Computed values

At the r²SCAN level, the (11-21) surface plane of SrPd₅ (space group P6/mmm) shows a work function of 4.21 eV.

According to r²SCAN, Zr₄Fe₆RuAl (space group P-3m1) has a volume of 15.3 Å³ per atom.

At the r2SCAN+rVV10 level, Ca₃Mg₃Te₂O₁₂ (space group Ia-3d) shows a shear modulus of 65 GPa and a Young's modulus of 164 GPa.

According to r2SCAN+rVV10, As₂Se₂S (space group C2/m) has a shear modulus of 20 GPa and a Young's modulus of 47 GPa.